With r2SCAN+D3(BJ)-ATM, we obtain for WS2 in P63/mmc (+2.4% biaxial strain in the (0001) plane) a lowest Γ-point phonon frequency excluding acoustic modes (imaginary reported as negative) of 23.02 1/cm.

Calculations on SrCuPbO₄ in I4mm, #107 with SevenNet-l3i5 (machine-learned potential) yield a lowest Γ-point phonon frequency excluding acoustic modes (imaginary reported as negative) of -73.76 1/cm.

With SCAN, we obtain for InScN₂ in P4/mmm, #123 a lowest Γ-point phonon frequency excluding acoustic modes (imaginary reported as negative) of 236.4 1/cm.

With PET-OMat-S (machine-learned potential), we obtain for ScBiFe₂O₆ in R3, #146 a lowest Γ-point phonon frequency excluding acoustic modes (imaginary reported as negative) of 122.8 1/cm.